DFT results

Calculations on Rb3K2AuP2 [R-3m, no. 166] with r2SCAN+rVV10 yield a valence-band separation E_v1 − E_v2 of 0.00 eV.
With r2SCAN+rVV10, we obtain for ordered KCuSe0.5S0.5 [Amm2, no. 38] a valence-band separation E_v1 − E_v2 of 0.16 eV.
With DFT-r2SCAN, we obtain for Ba2Sc2O5 [Ima2, no. 46] a valence-band separation E_v1 − E_v2 of 0.02 eV.
With r2SCAN+rVV10, we obtain for Li4HgSb2 [R-3m] a valence-band separation E_v1 − E_v2 of 0.00 eV.